We ran HISS on a near-interfacial H_i defect in a heterostructure of a-Al2O3 on bixbyite In2O3(001) (interface 1, 2.3 Å deep in bixbyite In2O3, binds 1 O when in charge state +1 and 2 In when in charge state -1) (remark: one site in one model; a metastable level in HSE06; its depth differs with its charge; the same calculation in HSE06 missed its lab check) and found that its transition level above valence band of bixbyite In2O3 (0/-1) is 2.12 eV.